First-principles data

*Si2Cl6 → *SiCl2SiCl3 + *Cl on NbSi2(10-12) (Si-terminated)
functional: rev-vdW-DF2
remark: this method missed its lab check
activation barrier relative to the adsorbed reactant: 0.29 eV
transition-state energy relative to the gas-phase reactant: -0.23 eV

Zn on Ti's site in amorphous TiN, mean over sites
functional: RPBE on r2SCAN geometries
remark: not checked against measurements; a learned potential made the glass; some hops differ from the host atom's; sites were chosen for an easy hop of the host's atom
binding energy with an adjacent titanium vacancy, positive when binding is favorable: 0.13 eV